First-principles data

With DD-PBE0 on HSE06 geometries, we obtain for interstitial N in bixbyite In2O3 (Ia-3) (charge +1, spin 1, about C1 symmetry) a total net spin on indium atoms of 0.07 electrons, a total net spin on nitrogen atoms of 1.12 electrons and a total net spin on oxygen atoms of 0.81 electrons.